crystal, system, functional, remark, "min(apc, bpc, cpc) [Å]", "pseudocubic lattice parameter bpc, with apc ≤ bpc ≤ cpc [Å]", longest pseudocubic axis [Å]
monoclinic (P21/c) Hf0.75Zr0.25O2 with Ge on 6.25% of the cation sites, "stress-free, one quasi-random Hf23Zr7Ge2O64 cell", LDA, not checked against measurements, 5.045, 5.103, 5.248
tetragonal (P42/nmc) HfO2 with Sc on 6.25% of the cation sites and H on 3.12% of the anion sites, "stress-free, one quasi-random Hf30Sc2O62H2 cell", r2SCAN, not checked against measurements, 5.058, 5.062, 5.193
Ti-doped tetragonal Hf0.25Zr0.75O2 (P42/nmc) with 6.25% of the cation sites substituted, "zero pressure, one Zr23Hf7Ti2O64 SQS", r²SCAN+rVV10, not checked against measurements, 5.064, 5.064, 5.203
non-polar orthorhombic HfO2 (space group Pbcn) co-doped with 9.38 cat.% Al and 9.38 cat.% P, "zero pressure, one Hf26Al3P3O64 SQS", r²SCAN+rVV10, not checked against measurements, 4.874, 5.035, 5.403